Calculated properties

When *Ta(NH)Cl<sub>4</sub> → *Ta(HCl)NCl<sub>3</sub> on ε-TaN(10-11) (N-terminated) is calculated with harmonic transition-state theory on r2SCAN+rVV10//rev-vdW-DF2 (remark: the same calculation in rev-vdW-DF2 missed its lab check on barriers; a bond is so stretched that an adsorbate may be little more than its pieces; the barrier may be too low, as DFT didn't follow the whole path; the barrier may be far too high, as the path may not begin at the reactant's lowest pose), the base-10 logarithm of the forward reaction rate constant in s⁻¹ at 200 °C is -15.4, the base-10 logarithm of the forward reaction rate constant in s⁻¹ at 300 °C is -10.4 and the base-10 logarithm of the forward reaction rate constant in s⁻¹ at 400 °C is -6.8.